Simulation summary

crystal	case	theory	remark	result
amorphous SiO2 with 4.1 OH groups per square nanometer	reaction O-H* + SiH3(NSi2H6) → O-SiH3* + disilazane (first ligand exchange), 1.45 nm² supercell	ωB97M-V//r2SCAN+rVV10	r2SCAN+rVV10 missed its lab check on barriers; one patch of a glass that a learned potential made	activation barrier relative to the adsorbed state 0.66 eV; ETS − E(separated reactants) -0.07 eV; reverse activation energy from the adsorbed products 1.03 eV; effective energy barrier including the desorption step (largest climb from any state to any later state) 0.66 eV
OH/H-terminated Si(100)-(2×1) (one of each per dimer, all OH on the same side of the dimer row)	reaction O-H* + HfCl4 → O-HfCl3* + HCl, surface cell area 1.18 nm²	optB88-vdW//r2SCAN+rVV10	r2SCAN+rVV10 missed its lab check on barriers	activation energy from the adsorbed state 0.62 eV; energy of the transition state with respect to the separated reactants -0.60 eV